Calculated properties

crystal; symmetry; system; method; remark; result
alpha-quartz SiO2; P3221; interstitial F next to interstitial F, charge -1, spin 1/2, about C1 symmetry, nucleus: O with 2 Si at 1.61 to 1.62 Å, 2.61 Å from the atom with the most spin; PBEsol on HSE06 geometries; "this charge is never the stable one; HSE06, which gave the structure, may spread the hole too far"; "¹⁷O A_iso -8.86 MHz; ¹⁷O dipolar hyperfine coupling T (A∥ = a_iso + 2T) -5.37 MHz; ¹⁷O CQ -5.12 MHz; atomic spin population (Voronoi partitioning) 0.032 electrons"
monoclinic hafnium(IV) oxide; -; nearest-neighbor H_i–Mg_Hf pair, charge 0, spin 1/2, about C1 symmetry, nucleus: O with 1 Mg at 2.13 Å and 3 Hf at 2.14 to 2.22 Å, 2.6 Å from the atom with the most spin; r2SCAN on HSE06 geometries; "this charge is never the stable one; in a test radical the isotropic part was over 25% off the all-electron value"; "¹⁷O A_iso -6.01 MHz; ¹⁷O dipolar hyperfine coupling T (A∥ = a_iso + 2T) -5.92 MHz"
alpha-aluminum(III) oxide; -; nearest-neighbor O_i–O_i pair, charge +2, spin 1, about C1 symmetry, nucleus: O with 1 O at 1.38 Å and 2 Al at 1.83 to 1.87 Å, 3.19 Å from the atom with the most spin; PBEsol on HSE06 geometries; -; "¹⁷O A_iso -2.49 MHz; ¹⁷O dipolar hyperfine coupling T (A∥ = a_iso + 2T) -8.89 MHz; ¹⁷O CQ -17.1 MHz; atomic spin population (Voronoi partitioning) 0.089 electrons"